{"formula": "gas-phase ligand exchange between RuF5 and AlH3 to form RuHF4 and AlH2F", "xc": "CCSD(T)//ωB97X-D3(BJ)", "remark": "not checked against measurements", "ΔH_rxn at 298 K [kJ mol⁻¹]": -291.1}
{"formula": "amorphous In-Ga-Zn-O (In:Ga:Zn = 2:1:1)", "case": "O atom (bonded to 2 In and 2 Ga at 1.99 to 2.17 Å), defect-free, melt-quenched sample 2", "xc": "HSE06 on r2SCAN geometries", "remark": "such values missed their lab check; a learned potential made the glass", "¹⁷O quadrupole coupling C_Q (eQV_zz/h) [MHz]": 2.03}
{"formula": "H interstitial near the m-HfO2(001)/a-SiO2 interface", "case": "0.9 Å into the amorphous SiO2 from interface 1, bonded to 1 O at charge +1, bonded to 1 Si at charge -1, Fermi level at the VBM of monoclinic HfO2, against H2 molecules", "xc": "HISS", "remark": "one site in one model; the H stays a proton, with its electrons on the stack's own atoms; not checked against measurements", "formation energy of the defect with charge q = 0 [eV]": 2.31}
{"formula": "amorphous InGaZnO4 (cooled at 3 K/ps)", "case": "Ga atom (bonded to 5 O; to 4 O without the defect; 2.34 Å from the defect) at interstitial H (charge +1; as a hydroxyl; nearest metals Ga at 2.3 Å, Ga at 2.4 Å, In at 2.6 Å, Ga at 3.0 Å and Ga at 3.0 Å)", "xc": "HSE06 on r2SCAN geometries", "remark": "such values missed their lab check; a learned potential made the glass", "⁷¹Ga quadrupole coupling C_Q (eQV_zz/h) [MHz]": 21.9}